- gas-phase dissociative ionization e⁻ + TeMe(CF3) → TeMe⁺ + CF3 + 2 e⁻: CCSD(T)//ωB97X-D3(BJ) (remark: not checked against measurements) thermochemical reaction threshold ΔE(0 K) 10.57 eV